Calculated properties

- a-InGaZnO4 (low density, 5.53 g/cc), O atom (bonded to 1 In, 1 Ga and 2 Zn; 2.69 Å from the defect) at an O vacancy (charge +2; the missing O was bonded to 1 In, 1 Ga and 1 Zn; nearest metals Ga at 1.8 Å, Zn at 1.8 Å, In at 2.2 Å, Zn at 2.8 Å and Zn at 3.3 Å): LAK on r2SCAN geometries (remark: such values missed their lab check; a learned potential made the glass) ¹⁷O NMR quadrupolar coupling parameter C_Q -2.98 MHz